DFT results

1. pyridine adsorbed on bare TiN(111), ending in Ti, molecular adsorption, coverage 1.08 nm⁻²: rev-vdW-DF2 (remark: the same calculation in r2SCAN+rVV10 missed its lab check) adsorption energy, negative when adsorption is favourable -4.87 eV
2. octafluorocyclobutane adsorbed on AlN(0001), with NH2 on three in four of the top Al atoms and NH3 on the rest, molecular adsorption, coverage 1.00 nm⁻²: HSE06-D3//r2SCAN+rVV10 (remark: not checked against measurements; the slab has an unscreened polarization field) adsorption energy, negative when adsorption is favourable -0.25 eV
3. MeOH adsorbed on fluorinated α-Al2O3(0001), with 15.3 bridging F per nm², molecular adsorption, coverage 0.73 nm⁻²: ωB97M-V//r2SCAN+rVV10 (remark: not checked against measurements) adsorption energy, negative when adsorption is favourable -0.25 eV
4. AlMe3 adsorbed on bare bixbyite Y2O3(111), molecular adsorption, coverage 0.52 nm⁻²: r2SCAN+rVV10 (remark: not checked against measurements; counts from the monomer, though the vapour can be largely dimers) adsorption energy, negative when adsorption is favourable -2.93 eV